{"formula": "FeNi2", "sg": "Cmcm, No. 63", "xc": "DFT-PBE", "average DOS within approximately ±0.4 eV of the Fermi level [states/eV per atom]": 0.898, "degree of spin polarisation around E_F [%]": -60.54, "highest spin magnetic moment among all atomic sites [μ_B]": 2.794, "energy relative to the ordered I4/mmm structure [meV/atom]": -16.12}